Simulation summary

Task: estimate the r2SCAN result for intermetallic ScPd₄Zn₃ in No. 166.
Answer: plasma frequency 5.64 eV, rms Fermi velocity 6.20 ×10⁵ m/s, resistivity times mean free path 9.96 ×10⁻¹⁶ Ω m², lowest plasma frequency 4.93 eV, highest plasma frequency 5.97 eV and resistivity times mean free path along best axis 9.07 ×10⁻¹⁶ Ω m²

Task: estimate the r2SCAN result for intermetallic Y₂Fe₃Co in No. 166.
Answer: plasma frequency 2.96 eV, rms Fermi velocity 4.49 ×10⁵ m/s, resistivity times mean free path 28.1 ×10⁻¹⁶ Ω m², lowest plasma frequency 2.95 eV, highest plasma frequency 2.97 eV and resistivity times mean free path along best axis 27.6 ×10⁻¹⁶ Ω m²

Q: What does r2SCAN give for PtGaCrO₆ (platinum gallium chromium oxide) in No. 102?
A: The plasma frequency is 0.57 eV, the rms Fermi velocity is 1.53 ×10⁵ m/s, the resistivity times mean free path is 259 ×10⁻¹⁶ Ω m², the lowest plasma frequency is 0.26 eV, the highest plasma frequency is 0.67 eV and the resistivity times mean free path along best axis is 193 ×10⁻¹⁶ Ω m².

Q: What does r2SCAN give for intermetallic IrZnGa₂ in No. 63?
A: The plasma frequency is 4.78 eV, the rms Fermi velocity is 6.07 ×10⁵ m/s, the resistivity times mean free path is 14.7 ×10⁻¹⁶ Ω m², the lowest plasma frequency is 3.11 eV, the highest plasma frequency is 6.48 eV and the resistivity times mean free path along best axis is 8.89 ×10⁻¹⁶ Ω m².

Q: What does r2SCAN give for intermetallic Sc₂ZrAg₆ in No. 12?
A: The plasma frequency is 2.54 eV, the rms Fermi velocity is 3.24 ×10⁵ m/s, the resistivity times mean free path is 27.1 ×10⁻¹⁶ Ω m², the lowest plasma frequency is 1.92 eV, the highest plasma frequency is 2.91 eV and the resistivity times mean free path along best axis is 20.9 ×10⁻¹⁶ Ω m².

Q: What does r2SCAN give for intermetallic NiRuZnGa in No. 47?
A: The plasma frequency is 4.97 eV, the rms Fermi velocity is 5.68 ×10⁵ m/s, the resistivity times mean free path is 12.0 ×10⁻¹⁶ Ω m², the lowest plasma frequency is 4.00 eV, the highest plasma frequency is 5.65 eV and the resistivity times mean free path along best axis is 9.95 ×10⁻¹⁶ Ω m².

Q: What does r2SCAN give for intermetallic Mg₄Ag₁₅Al in No. 123?
A: The plasma frequency is 7.79 eV, the rms Fermi velocity is 12.0 ×10⁵ m/s, the resistivity times mean free path is 10.0 ×10⁻¹⁶ Ω m², the lowest plasma frequency is 7.72 eV, the highest plasma frequency is 7.82 eV and the resistivity times mean free path along best axis is 9.80 ×10⁻¹⁶ Ω m².

Task: estimate the r2SCAN result for Hf₄NiN₂ (hafnium nickel nitride) in No. 63.
Answer: plasma frequency 3.32 eV, rms Fermi velocity 3.55 ×10⁵ m/s, resistivity times mean free path 16.6 ×10⁻¹⁶ Ω m², lowest plasma frequency 2.28 eV, highest plasma frequency 4.24 eV and resistivity times mean free path along best axis 10.5 ×10⁻¹⁶ Ω m²

Task: estimate the r2SCAN result for intermetallic Zr₃Ni₆Zn₂ in No. 229.
Answer: plasma frequency 2.26 eV, rms Fermi velocity 2.17 ×10⁵ m/s and resistivity times mean free path 22.4 ×10⁻¹⁶ Ω m²

Task: estimate the r2SCAN result for Ni₁₅Al₄Ge (nickel aluminum germanide) in No. 123.
Answer: plasma frequency 3.19 eV, rms Fermi velocity 2.73 ×10⁵ m/s, resistivity times mean free path 15.8 ×10⁻¹⁶ Ω m², lowest plasma frequency 2.64 eV, highest plasma frequency 3.43 eV and resistivity times mean free path along best axis 13.9 ×10⁻¹⁶ Ω m²

Task: estimate the r2SCAN result for intermetallic Y₂CoPtAl₄ in No. 38.
Answer: plasma frequency 3.67 eV, rms Fermi velocity 4.00 ×10⁵ m/s, resistivity times mean free path 16.0 ×10⁻¹⁶ Ω m², lowest plasma frequency 2.86 eV, highest plasma frequency 4.51 eV and resistivity times mean free path along best axis 11.2 ×10⁻¹⁶ Ω m²

Q: What does r2SCAN give for Y4CTe2Se in P2/m?
A: The plasma frequency is 2.58 eV, the rms Fermi velocity is 4.30 ×10⁵ m/s, the resistivity times mean free path is 33.8 ×10⁻¹⁶ Ω m², the lowest plasma frequency is 2.03 eV, the highest plasma frequency is 2.85 eV and the resistivity times mean free path along best axis is 28.1 ×10⁻¹⁶ Ω m².

Q: What does r2SCAN give for intermetallic Sr₂PtGa in No. 11?
A: The plasma frequency is 3.23 eV, the rms Fermi velocity is 4.84 ×10⁵ m/s, the resistivity times mean free path is 25.8 ×10⁻¹⁶ Ω m², the lowest plasma frequency is 1.76 eV, the highest plasma frequency is 4.70 eV and the resistivity times mean free path along best axis is 13.5 ×10⁻¹⁶ Ω m².

Task: estimate the r2SCAN result for intermetallic CoPt₄Cu₂ in No. 65.
Answer: plasma frequency 5.05 eV, rms Fermi velocity 4.40 ×10⁵ m/s, resistivity times mean free path 10.0 ×10⁻¹⁶ Ω m², lowest plasma frequency 3.75 eV, highest plasma frequency 6.71 eV and resistivity times mean free path along best axis 5.91 ×10⁻¹⁶ Ω m²

Q: What does r2SCAN give for NiRhAs4 in P21/c?
A: The plasma frequency is 3.22 eV, the rms Fermi velocity is 4.19 ×10⁵ m/s, the resistivity times mean free path is 21.9 ×10⁻¹⁶ Ω m², the lowest plasma frequency is 2.85 eV, the highest plasma frequency is 3.60 eV and the resistivity times mean free path along best axis is 17.6 ×10⁻¹⁶ Ω m².

Q: What does r2SCAN give for La₂RhPdGe₄ (lanthanum rhodium palladium germanide) in No. 38?
A: The plasma frequency is 4.37 eV, the rms Fermi velocity is 5.44 ×10⁵ m/s, the resistivity times mean free path is 15.0 ×10⁻¹⁶ Ω m², the lowest plasma frequency is 2.40 eV, the highest plasma frequency is 5.18 eV and the resistivity times mean free path along best axis is 10.7 ×10⁻¹⁶ Ω m².

Task: estimate the r²SCAN+rVV10 result for SnTe3 in Cmcm.
Answer: plasma frequency 5.52 eV, rms Fermi velocity 7.78 ×10⁵ m/s, resistivity times mean free path 15.4 ×10⁻¹⁶ Ω m², lowest plasma frequency 2.16 eV, highest plasma frequency 6.59 eV and resistivity times mean free path along best axis 11.5 ×10⁻¹⁶ Ω m²

Task: estimate the r2SCAN result for intermetallic FeNi₂Ir in No. 123.
Answer: plasma frequency 5.55 eV, rms Fermi velocity 5.23 ×10⁵ m/s, resistivity times mean free path 9.35 ×10⁻¹⁶ Ω m², lowest plasma frequency 5.39 eV, highest plasma frequency 5.86 eV and resistivity times mean free path along best axis 7.89 ×10⁻¹⁶ Ω m²

Q: What does r2SCAN give for Ag5In in Amm2?
A: The plasma frequency is 7.00 eV, the rms Fermi velocity is 11.7 ×10⁵ m/s, the resistivity times mean free path is 12.5 ×10⁻¹⁶ Ω m², the lowest plasma frequency is 6.56 eV, the highest plasma frequency is 7.69 eV and the resistivity times mean free path along best axis is 10.7 ×10⁻¹⁶ Ω m².

Task: estimate the r2SCAN result for intermetallic ZrCo₆Zn₅ in No. 65.
Answer: plasma frequency 2.70 eV, rms Fermi velocity 2.50 ×10⁵ m/s, resistivity times mean free path 18.8 ×10⁻¹⁶ Ω m², lowest plasma frequency 2.23 eV, highest plasma frequency 3.43 eV and resistivity times mean free path along best axis 12.1 ×10⁻¹⁶ Ω m²

Task: estimate the r2SCAN result for Sr2Co2Ge2N in C2/m.
Answer: plasma frequency 1.81 eV, rms Fermi velocity 2.14 ×10⁵ m/s, resistivity times mean free path 37.4 ×10⁻¹⁶ Ω m², lowest plasma frequency 1.25 eV, highest plasma frequency 2.23 eV and resistivity times mean free path along best axis 24.4 ×10⁻¹⁶ Ω m²

Task: estimate the r2SCAN result for CaRh₆Si₃As in No. 187.
Answer: plasma frequency 3.29 eV, rms Fermi velocity 4.31 ×10⁵ m/s, resistivity times mean free path 20.1 ×10⁻¹⁶ Ω m², lowest plasma frequency 3.18 eV, highest plasma frequency 3.35 eV and resistivity times mean free path along best axis 19.7 ×10⁻¹⁶ Ω m²

Q: What does r2SCAN give for Mn10Ge3Si3 in P-62m?
A: The plasma frequency is 3.07 eV, the rms Fermi velocity is 3.55 ×10⁵ m/s, the resistivity times mean free path is 21.6 ×10⁻¹⁶ Ω m², the lowest plasma frequency is 2.72 eV, the highest plasma frequency is 3.68 eV and the resistivity times mean free path along best axis is 15.3 ×10⁻¹⁶ Ω m².

Task: estimate the r2SCAN result for V₃Fe₃C (vanadium iron carbide) in No. 227.
Answer: plasma frequency 2.19 eV, rms Fermi velocity 1.70 ×10⁵ m/s, resistivity times mean free path 18.9 ×10⁻¹⁶ Ω m² and spin polarisation of current 3 %